First-principles data

Al diffusion in fcc Cu (bulk)
functional: r2SCAN
remark: this method missed its lab check
energy of the substitutional Al above the most stable state of Al there: 0.00 eV
energy of the pair of substitutional Al and a vacancy on Cu sites above the most stable state of Al there: 1.13 eV